[HSEsol] Pt2Ni3 (space group I4/mmm, tetragonal): magnetic moment = 0.7 μB/atom
[GGA-PBEsol] MnFeAs (space group F-43m, cubic), (110)-oriented surface, 7.7 Å film (remark: doubtful): magnetic moment = 0.6 μB/atom
[GGA-PBEsol] V2IrC, (11-20) surface slab, about 7 Å thick (on the ordered crystal's own axes), with Co for the outermost Ir: magnetic moment = 0.0 μB/atom
[r²SCAN] TiV5Co5Ir (space group Cm, monoclinic): magnetic moment = 0.9 μB/atom
[HSE] BaCoAuP (space group P4/nmm, tetragonal), (100)-oriented surface, 7.6 Å film (remark: doubtful: a missing or small moment may come from starting with too little spin, or none): magnetic moment = 0.0 μB/atom
[GGA-PBEsol] Co2AgNi6Cu6 (space group Fmm2, orthorhombic): magnetic moment = 0.4 μB/atom
[PBEsol+SOC] MnAl (space group Pmma), (100) surface, 8.5 Å film: magnetic moment = 1.2 μB/atom
[BLYP] KMnCl3 (space group P4/mbm), (100) surface, 10.3 Å film (remark: not the ground state): magnetic moment = 1.0 μB/atom
[r²SCAN] FeCo5Pd (space group R3m, rhombohedral), (11-20)-oriented surface, 6.3 Å film: magnetic moment = 1.8 μB/atom
[OFR2] CoPtCu5 (space group Cm, monoclinic): magnetic moment = 0.2 μB/atom
[GGA-PBEsol] NiPt, (001) surface slab, about 8 Å thick, with Fe for the outermost Ni: magnetic moment = 1.1 μB/atom
[r2SCAN+D3(BJ)] VMoSe3Te (space group Imm2, orthorhombic): magnetic moment = 0.2 μB/atom
[r2SCAN+D3(BJ)-ATM] HfMoO4 (space group I4_1/amd, tetragonal): magnetic moment = 0.3 μB/atom
[GGA-PBEsol] Rb2Cu2Mn2Te3S (space group C2, monoclinic) (remark: not the ground state): magnetic moment = 1.0 μB/atom
[GGA-PBEsol] Na3CrO4, (100) surface slab, about 10 Å thick (on the ordered crystal's own axes), with S for the outermost O: magnetic moment = 0.1 μB/atom
[HSE] CaMgCo3O8 (space group Cm): magnetic moment = 0.2 μB/atom